formula  space group  case  functional  remark  ⁵⁵Mn Fermi contact parameter [MHz]  ⁵⁵Mn anisotropic hyperfine coupling b (A∥ = a + 2b) [MHz]
wurtzite GaN  P63mc  F on N's site next to Mn on Ga's site, charge +1, spin 5/2, about Cs symmetry, nucleus: Mn with 3 N at 2.02 to 2.03 Å and 1 F at 2.29 Å, part of the defect and with the most spin  hybrid DFT (HSE06)  transition-metal guests' couplings missed their lab check; the orbital term is left out, and may be large  -61.0  -4.83
ordered Hf0.5Zr0.5O2  Pc  Hf-site Mn, polar orthorhombic phase, Hf and Zr in alternate (001) planes, charge -1, spin 2, about C1 symmetry, nucleus: Mn with 6 O at 1.93 to 2.44 Å, part of the defect and with the most spin  hybrid DFT (HSE06)  transition-metal guests' couplings missed their lab check; the orbital term is left out, and may be large  -111  30.2